Relaxed structures from a DFT study of the reaction H* + H* → H2(g) (recombinative desorption) at two bonded surface atoms (Ga-H and As-H) on otherwise clean In0.5Ga0.5As(110)

They can include metastable forms and reference structures, such as a clean host or a free molecule. Learned potentials proposed many of the starting structures, and made any amorphous part.

A slab (As30Ga15H14In15), relaxed in r2SCAN+rVV10 with the first 24 atoms held:
74
Lattice="12.4419 0 0 0 11.7303 0 0 0 25" pbc="T T F"
H 4.147 1.01 6
H 0 6.875 6
H 4.147 6.875 6
H 0 0.906 6.147
H 8.295 0.906 6.147
H 8.295 6.772 6.147
H 2.074 3.516 6.18
H 6.221 3.516 6.18
H 10.368 3.516 6.18
H 2.074 9.381 6.18
H 6.221 9.381 6.18
H 10.368 9.381 6.18
Ga 0 0 7.429
In 4.147 0 7.429
Ga 8.295 0 7.429
As 2.074 4.399 7.429
As 6.221 4.399 7.429
As 10.368 4.399 7.429
In 0 5.865 7.429
In 4.147 5.865 7.429
Ga 8.295 5.865 7.429
As 2.074 10.264 7.429
As 6.221 10.264 7.429
As 10.368 10.264 7.429
Ga 10.418 2.818 9.393
Ga 2.002 2.87 9.394
Ga 2.049 8.776 9.448
As 8.412 1.318 9.495
As 0.014 1.376 9.466
In 6.249 2.804 9.506
As 8.294 7.134 9.466
In 6.226 8.703 9.515
In 10.372 8.712 9.518
As 4.011 1.459 9.552
As 0.105 7.277 9.59
As 4.025 7.336 9.553
As 10.511 4.239 11.449
As 1.978 4.282 11.431
Ga 0.022 5.751 11.484
As 1.97 10.104 11.541
Ga 0.02 11.653 11.482
In 8.337 5.689 11.608
In 4.119 5.796 11.648
As 10.367 10.353 11.564
In 4.131 11.616 11.618
Ga 8.317 11.708 11.554
As 6.202 4.199 11.712
As 6.36 10.196 11.655
As 0.068 7.256 13.456
As 0.036 1.232 13.581
As 8.176 1.38 13.595
In 2.104 2.834 13.623
Ga 2.085 8.706 13.634
In 10.381 2.807 13.698
As 8.244 7.319 13.672
As 4.183 7.368 13.724
Ga 6.242 8.771 13.704
In 10.391 8.825 13.713
As 4.252 1.401 13.763
Ga 6.195 2.89 13.801
Ga 12.416 11.167 15.189
Ga 8.317 11.257 15.171
In 12.28 5.499 15.325
In 8.229 5.352 15.378
In 4.16 11.08 15.352
As 2.255 4.583 15.612
Ga 4.409 5.912 15.726
As 1.895 9.836 15.825
As 6.052 4.1 15.919
As 6.428 9.902 15.898
As 10.356 10.189 15.992
As 10.35 4.022 16.089
H 2.204 3.625 16.78
H 4.327 6.756 17.03
